WC run on cubic HgTe (F-43m, No. 216), -1.2% biaxial strain in the (001) plane finished: lowest zone-center optical phonon frequency (negative if imaginary) = 130.0 cm-1
AFQMC run on cesium barium hydride (Cs2BaH4) (I4/mmm, No. 139) finished: cohesive energy of the solid = 2.168 eV per atom
MACE-MPA-0+D3(BJ) (machine-learned potential) run on Ga2TeS (P6_3mc, No. 186) finished: K0 = 30 GPa
PBEsol run on Zr-Ir-Ag-Al compound Zr3Ir2AgAl3 (P-62m, No. 189) finished: formation energy from the elements = -0.7 eV per atom
HSE06 run on KSnSe2S (P-1, No. 2) (remark: doubtful: it relaxed to a cell whose proportions differ from the given one's by over 8%) finished: effective mass of electrons = 0.74 m_e
LDA run on Cd3BeS2Se2 (R3m, No. 160) finished: cell volume per atom = 23 Å³ per atom
PBEsol+D3(BJ) run on BeCaSSe (P3m1) finished: effective mass of electrons = 0.27 m_e
r²SCAN+D3(BJ)-ATM run on Ba-Au-Cu compound BaAuCu (P-6m2, No. 187) finished: cell volume per atom = 26 Å³ per atom
DD-PBE0+SOC run on aluminum tin oxide (AlSnO3) (P-31m, No. 162) finished: theoretical VBM–CBM gap = 4.3 eV
rVV10 run on Bi4Se3STe2 (Pm, No. 6) finished: effective mass of electrons = 0.12 m_e
r2SCAN run on AgCd2GaSeS3 (Cm, No. 8) finished: theoretical VBM–CBM gap = 1.3 eV
MACE-MPA-0 (machine-learned potential) run on GeSi7 (Pmm2, No. 25), +3% uniaxial strain along [001], other dimensions held finished: strain energy per atom = 7.330 meV per atom, longitudinal stress in uniaxial tension (+) or compression (−) = 3.789 GPa